Computed values

an AuGa2 contact to 4H-SiC (000-1) was studied in r²SCAN with HSE06 band edges (remark: this method failed its lab check), where its n-type SBH equals 2.33 eV and its p-type SBH equals 0.80 eV.

Within r²SCAN+rVV10 with HSE06 band edges, P6/mmm HfB2(11-20) on Pnma SrIn2O4(100) (remark: this method failed a lab check: a barrier's change between two metals on one substrate) is found to have an n-type SBH of 0.30 eV and a p-type SBH of 3.19 eV.

Within r²SCAN with HSE06 band edges, LaPd3 on InAlAs2(001) (remark: this method failed its lab check) is found to have an n-type SBH of 0.44 eV and a p-type SBH of 0.92 eV.

a ZrTe3 contact to Si (100) was studied in r²SCAN with HSE06 band edges (remark: this method failed its lab check), where its n-type SBH equals 0.26 eV and its p-type SBH equals 0.85 eV.

a MoPt2Si3 contact to GaSb (100) was studied in r²SCAN with HSE06 band edges (remark: this method failed its lab check), where its n-type SBH equals 0.36 eV and its p-type SBH equals 0.18 eV.

an ErSb contact to Si (100) was studied in r²SCAN with HSE06 band edges (remark: this method failed its lab check; 4f levels left out), where its n-type SBH equals 0.45 eV and its p-type SBH equals 0.67 eV.

a Hf0.8Al0.2O1.16N0.5/4H-SiC stack was studied in r²SCAN with hybrid band edges (remark: a learned potential made the glass; this method failed a lab check: barrier for electrons), where its conduction band offset (CBO, Hf0.8Al0.2O1.16N0.5 relative to 4H-SiC) equals 0.06 eV.

Within r²SCAN with HSE06 band edges, Be on CdS(0001) (remark: this method failed a lab check: a barrier's change between two contacts on one III–V crystal; this method failed a lab check: a barrier's change between two nitrides or other such compounds on Si or Ge) is found to have an n-type SBH of -0.22 eV and a p-type SBH of 2.39 eV.

the Ni3P (110) [I-4]/BaZrO3 (100) [Pm-3m] interface was studied in r²SCAN+rVV10 with HSE06 band edges (remark: this method failed a lab check: a barrier's change between two metals on one substrate), where its n-type SBH equals 1.46 eV and its p-type SBH equals 3.22 eV.

a TiZn3 contact to GaSb (100) was studied in r²SCAN with HSE06 band edges (remark: this method failed its lab check), where its n-type SBH equals 0.38 eV and its p-type SBH equals 0.16 eV.

an Er0.6Nb0.4O1.9/GaN stack was studied in r²SCAN with hybrid band edges (remark: a learned potential made the glass; this method failed a lab check: barrier for electrons; 4f levels left out), where its conduction band offset (CBO, Er0.6Nb0.4O1.9 relative to GaN) equals 1.147 eV.

Within r²SCAN with HSE06 band edges, a Pt contact to Ge (100) is found to have an n-type SBH of 0.60 eV and a p-type SBH of 0.06 eV. When Pt on Ge is measured, the Schottky barrier for electrons is 0.57 eV (single crystal, (100) face, n-type, sputtered Pt, ideality factor 1.08, I-V).

Within r²SCAN with HSE06 band edges, W on SiGe(110) is found to have an n-type SBH of 0.41 eV and a p-type SBH of 0.62 eV.

a Sc5Si3 contact to Si (110), with Mg segregated at the interface was studied in r²SCAN with HSE06 band edges (remark: this method failed its lab check), where its n-type SBH equals 0.22 eV and its p-type SBH equals 0.90 eV.

monolayer GeS contacted by Ru (0001) was studied in r²SCAN+rVV10 with HSE06 band edges (remark: the sheet didn't stay whole; this method failed a lab check: a barrier's change between two contacts, against spectra), where its n-type SBH equals 0.79 eV and its p-type SBH equals 1.609 eV.

Fm-3m Cu(111) on I-42m Cu2CdSiTe4(001) was studied in r²SCAN+rVV10 with HSE06 band edges (remark: this method failed a lab check: a barrier's change between two metals on one substrate), where its n-type SBH equals 0.32 eV and its p-type SBH equals 0.82 eV.

Within r²SCAN+rVV10 with HSE06 band edges, monolayer WSi2N4 contacted by Co (0001) (remark: this method failed a lab check: a barrier's change between two contacts, against spectra) is found to have an n-type SBH of 1.003 eV and a p-type SBH of 1.691 eV.

the Zr5Te4 (110) [I4/m]/AlAs (110) [F-43m] interface was studied in r²SCAN+rVV10 with HSE06 band edges (remark: this method failed a lab check: a barrier's change between two metals on one substrate), where its n-type SBH equals 0.87 eV and its p-type SBH equals 1.11 eV.

monolayer InSe contacted by Mo (110) was studied in r²SCAN+rVV10 with HSE06 band edges (remark: the sheet didn't stay whole; this method failed a lab check: a barrier's change between two contacts, against spectra), where its n-type SBH equals 0.947 eV and its p-type SBH equals 1.465 eV.

Within r²SCAN with HSE06 band edges, a ScSn2 contact to BP (001) (remark: this method failed its lab check) is found to have an n-type SBH of 1.03 eV and a p-type SBH of 0.92 eV.

Mg (0001) on top of Al2O3 (0001) (corundum type) was studied in r²SCAN+rVV10 with HSE06 band edges, where its n-type SBH equals 3.85 eV. When Mg on Al2O3 (amorphous) is measured, the Schottky barrier for electrons is 2.6 eV (ALD film on (100) Si, not crystallized, internal photoemission).

a Nb3Ir contact to H-terminated diamond (100) was studied in r²SCAN with HSE06 band edges (remark: this method failed its lab check), where its n-type SBH equals 4.56 eV and its p-type SBH equals 0.74 eV.

Within r²SCAN with HSE06 band edges, PtAl2 on CdSe(0001) (remark: this method failed its lab check) is found to have an n-type SBH of 0.21 eV and a p-type SBH of 1.21 eV.

Within r²SCAN+rVV10 with HSE06 band edges, La (111) on top of SiC (110) (zinc blende type) is found to have an n-type SBH of 0.71 eV.